DFT results

Crystal & Space group & Functional & Density of electronic states g(E) within roughly 0.2 eV on either side of the Fermi level [states/eV per atom] \\
\hline
Pb$_{4}$Bi$_{2}$PN & Amm2, orthorhombic & PBEsol & 0.509 \\